Calculated properties

triclinic Ge$_{2}$HfSiN$_{4}$O$_{2}$ (P1, No. 1) by PBE (remark: doubtful: the cell and its end members may not have kept one structure) -> excess enthalpy over a mechanical mixture of Cm GeSiN$_{2}$O and Cm GeHfN$_{2}$O 24.43 meV atom⁻¹